At the PBE level, an isolated sheet of ReS5SeW2 (remark: doubtful) shows a work function φ of 3.76 eV. At the HSEsol level, an isolated sheet of HfSe2SnTe2 (remark: doubtful: this k-mesh is coarse for a metal) shows a work function φ of 5.56 eV.